Calculated properties

amorphous HfO2 with 6.7 OH per nm², reaction SnCl4 → SnCl3* + Cl*, 1.19 nm² cell; r²SCAN+rVV10 (remark: not checked against measurements; one patch of a glass that a learned potential made); ΔE_rxn (separated reactants → adsorbed products): -1.82 eV
β-silicon nitride, Mg_Si-V_N complex, N site, CN = 3 (Si), d_avg = 1.73 Å, M = 0 μB (q = -1), 1 μB (q = -2); HISS (remark: such barriers missed their lab check, and real ones can be far lower); ΔEb for electron capture, q = -1 (classical, from potential energy curves along the configuration coordinate): 0.10 eV; Eb (Marcus), electron capture, q = -1: 0.11 eV